{"compound": "surface reaction MoF6_ads → MoF5_ads + F_ads on single-crystal Mo(110)", "method": "rev-vdW-DF2", "remark": "this method puts whole depositions too far uphill; an adsorbed state has a lower form, perhaps behind a barrier", "reaction energy relative to isolated adsorbed species, without coadsorbate interactions [eV]": -1.88}
{"compound": "isolated neutral Br–Tc atom pair", "system": "lowest electronic state found, head-on collision, by centre-of-mass energy", "method": "scalar-relativistic CCSD(T)", "remark": "not checked against measurements", "distance of closest approach at 1000 eV [Å]": 0.636, "distance of closest approach at 3000 eV [Å]": 0.4586}
{"compound": "single Cu adatom at a close-packed step on Cu(100) with Ta in every other edge site", "method": "DFT-PBEsol", "remark": "the added element's arrangement is assumed", "closest Cu contact distance at the base of the step [Å]": 2.38, "Bader charge at the step's foot [e]": -0.02, "unsigned Hirshfeld atomic spin moment at the foot of the step [Bohr magnetons]": 0.00}
{"compound": "wurtzite AlN", "space_group": "P63mc", "system": "Li on Al's site, charge -2, no free-carrier scattering, 1e20 defects/cm³, averaged over directions", "method": "r²SCAN + T-matrix and Boltzmann transport", "remark": "this method missed its lab check on dopants that give free carriers; the defect's scattering is probably a little low", "lattice thermal conductivity κ_L at room temperature for a boundary mean free path of 20 nm [W/(m·K)]": 30.8, "lattice thermal conductivity κ_L at room temperature for a boundary mean free path of 100 nm [W/(m·K)]": 71.7, "lattice thermal conductivity κ_L at room temperature for a boundary mean free path of 1000 nm [W/(m·K)]": 139}
{"compound": "titanium disilicide", "space_group": "Fddd", "system": "one O atom captured by the Si monovacancy, O next to 1 Si and 2 Ti, including the vacancy's formation, O taken from H2O with release of H2, removed Si referred to the pure element", "method": "r²SCAN+rVV10 on rescaled r²SCAN geometries", "remark": "not checked against measurements", "solution energy without ZPE correction [eV]": 1.91, "heat of solution with the ZPE correction calculated in r2SCAN [eV]": 1.69}
{"compound": "splitting of RhCl(CO)2* into RhCl(CO)* and CO* on the (111) face of rhodium with preadsorbed boron at 23.8 × 10¹⁴ cm⁻²", "system": "1.01 nm² cell", "method": "r²SCAN+rVV10//rev-vdW-DF2", "remark": "the same calculation in rev-vdW-DF2 missed its lab check on clean surfaces' barriers; the layer has a lower arrangement that the search missed; the barrier may be too high, as the path starts above the reactants' lowest state; the surface itself rearranges; the layer rearranges into a lower form than its reference; the slab's lower magnetic state isn't used", "apparent activation barrier, referenced to the gas-phase reactant [eV]": -3.51, "E_TS(covered) − E_TS(clean), both relative to the gas phase [eV]": 0.32}
{"compound": "O-deficient, Ca-doped monoclinic HfO2 (P21/c), 3.12% of cation sites holding Ca and 1.56% of O sites empty for charge neutrality", "system": "clamped to the polar phase's (111) plane at -1% biaxial strain, in its own lowest orientation, one quasi-random Hf31CaO63 cell", "method": "r²SCAN+rVV10", "remark": "not checked against measurements; the monoclinic phase is strongly distorted", "shortest axis of the pseudocubic unit cell [Å]": 5.040, "length of the middle pseudocubic axis [Å]": 5.150, "longest pseudocubic lattice constant [Å]": 5.365}
{"compound": "NbN/Ga0.67Sc0.33N/NbN stack in short circuit ((0001)-oriented wurtzite film, Nb-terminated (111) electrodes)", "system": "8 cation planes thick, ordered alloy with zigzag chains of the rarer cation, rock-salt NbN strained to fit the film, abrupt single-domain model, planes counted from the interface that the polarization points away from", "method": "r²SCAN+rVV10", "remark": "not checked against measurements; the electrode is strained by up to 6.2%", "DOS(E_F) of cation plane 1 [per eV per cation]": 0.045, "DOS(E_F) of cation plane 2 [per eV per cation]": 0.0037, "DOS(E_F) of cation plane 3 [per eV per cation]": 0.00061, "DOS(E_F) of cation plane 4 [per eV per cation]": 0.00010, "DOS(E_F) of cation plane 5 [per eV per cation]": 0.00026, "DOS(E_F) of cation plane 6 [per eV per cation]": 0.0024}
{"compound": "HCN on the Si-terminated (111) surface of CoSi2", "method": "optB88-vdW//rev-vdW-DF2", "remark": "the same calculation in rev-vdW-DF2 missed its lab check", "E_ad (negative = bound) [eV]": -1.28, "reaction energy to form it from the gases CH4, NH3 and H2 [eV]": 1.82}
{"compound": "reaction (EtCp)* → cyclo[C(CHCH3)CHCHCHCH]* + H* on Ni-terminated δ-Ni2Si(100) (axes b < a < c)", "method": "harmonic transition-state theory on rev-vdW-DF2", "remark": "this method missed its lab check on barriers", "log10 of the forward rate constant in s⁻¹ at 200 °C": 8.4, "log10 of the forward rate constant in s⁻¹ at 300 °C": 9.2, "log10 of the forward rate constant in s⁻¹ at 400 °C": 9.7, "common logarithm of the rate constant of the back reaction in s⁻¹ per site, at 300 °C and unit coverages": 7.4}
{"compound": "a-SiO2 with a surface OH coverage of 4.1 per nm²", "system": "reaction [C2H3O2]* + Ru(EtCp)(dmpd) → dmpd* + [C2H3O2]Ru(EtCp) (Ru(EtCp)(dmpd) = (2,4-dimethylpentadienyl)(ethylcyclopentadienyl)ruthenium) at a full inhibitor layer of acetic acid (bound by AcOH + OH* → C2H3O2* + H2O; 3.4 per nm²), less one molecule per cell,, 1.45 nm² cell, gas at 10 Pa", "method": "transition-state theory on r²SCAN+rVV10", "remark": "not checked against measurements; a higher saddle may lie on the way; from a constrained structure, not a true saddle; one patch of a glass that a learned potential made; the slab has a lower form; with estimated vibrations", "log10 of the net rate per site in s⁻¹ at 150 °C, ignoring competing reactions": -44.1, "log10 of the net rate per site in s⁻¹ at 250 °C, ignoring competing reactions": -35.9, "log10 of the net rate per site in s⁻¹ at 350 °C, ignoring competing reactions": -30.4}
{"compound": "surface reaction RhH(PF3)4(ads) + H(ads) → Rh(PF3)4(ads) + H2(ads) on Al/Rh-terminated RhAl(110)", "method": "harmonic transition-state theory on r²SCAN+rVV10//rev-vdW-DF2", "remark": "the same calculation in rev-vdW-DF2 missed its lab check on barriers; the barrier may be too low, as DFT didn't follow the whole path", "log10 of the forward rate constant in site⁻¹ s⁻¹ at 200 °C and unit coverages": 5.2, "log10 of the forward rate constant in site⁻¹ s⁻¹ at 300 °C and unit coverages": 6.7, "log10 of the forward rate constant in site⁻¹ s⁻¹ at 400 °C and unit coverages": 7.7, "common logarithm of the rate constant of the back reaction in s⁻¹ per site, at 300 °C and unit coverages": -3.8}
{"compound": "amorphous In-Zn oxide (In:Zn = 2:1)", "system": "O atom (bonded to 2 In and 2 Zn at 1.92 to 2.36 Å), defect-free, quenched sample 2", "method": "r²SCAN with semicore states", "remark": "such values missed their lab check; a learned potential made the glass", "¹⁷O quadrupole coupling constant (C_Q) [MHz]": -2.65}
{"compound": "bare platinum(111)", "system": "tricarbonyl(2,3-dimethylbutadiene)ruthenium adsorbed, 1.07 nm² cell", "method": "transition-state theory on rev-vdW-DF2//r²SCAN+rVV10", "remark": "this method missed its lab check on desorption; its electronic state is in doubt; the adsorbed molecule has a nearly broken bond", "Arrhenius E_des for intact molecular desorption at 250 °C [eV]": 2.38, "log10(k_des/s⁻¹) for molecular desorption at 150 °C": -8.3, "log10(k_des/s⁻¹) for molecular desorption at 250 °C": -2.9, "log10(k_des/s⁻¹) for molecular desorption at 350 °C": 0.8, "log10(k_des/s⁻¹) for molecular desorption at 450 °C": 3.4}
{"compound": "4H-SiC", "space_group": "P63mc", "system": "Al on Si's site next to a vacancy of C, 4H polytype, charge +1, on the C site with 4 Si at 1.89 Å and the Si site with 4 C at 1.88 to 1.89 Å, atom: Al with 3 C at 1.93 Å, part of the defect", "method": "DFT-r2SCAN", "remark": "the vacancy's electrons may be shared out unevenly", "QTAIM atomic charge of Al in the ground state [e]": 2.15}
{"compound": "CHCHCCHCH* fragmentation step giving CHCHC* + C2H2* on a θ-CuAl2(001) slab terminated by Al", "method": "r²SCAN+rVV10//rev-vdW-DF2", "remark": "the same calculation in rev-vdW-DF2 missed its lab check; a much lower path may exist", "energy barrier for the surface reaction from the adsorbed initial state [eV]": 1.45}